Calculated properties

The (10-10) surface of CaMg2 (space group P63/mmc) (16.2 Å film) was studied in r2SCAN, where its average nearest-neighbour interatomic distance equals 3.239 Å, its geometric slab thickness excluding atomic radii equals 14.59 Å and its shortest nearest-neighbor distance equals 3.062 Å.

Within PBEsol, the (11-20) surface of HfZrCN (space group R3m) (6.5 Å film) is found to have an average nearest-neighbour interatomic distance of 2.131 Å, a geometric slab thickness excluding atomic radii of 4.802 Å and a shortest nearest-neighbor distance of 2.093 Å.